First-principles data

Formula & Space group & Functional & Alloy formation enthalpy from the P-3m1 parent compounds Rb2LiIrBr6 and Rb2LiIrI6 [meV atom⁻¹] \\
\hline
Rb2LiIrI4Br2 & C2/m & r2SCAN+SOC & -2.590 \\